First-principles data

formula & space group & theory & remark & formation energy from the elements [eV/atom] \\
\hline
Hf₂N₂O & Cmc2₁ & WC & doubtful: it includes the strain energy of another functional's geometry & -1.99 \\